Calculated properties

* ZnInCrSe<sub>4</sub> (space group No. 74): r2SCAN meta-GGA m*<sub>DOS</sub> (electrons) 1.5 m_0, 300 K effective density of conduction-band states N<sub>C</sub> 4.8e+19 per cm³, ΔE to next CB (same spin) 0.00 eV, m<sub>h</sub> 1.0 m_0, density of states effective mass of holes 2.6 m_0, valence-band effective DOS at 300 K 1e+20 per cm³
* YMoB3 (space group P21/m): r2SCAN meta-GGA shear modulus 162 GPa, modulus of elasticity in tension 385 GPa, Poisson's ratio (μ) 0.19, calculated density 6.27 g/cc, modulus of hydrostatic compression 203 GPa, universal anisotropy index A^U 0.17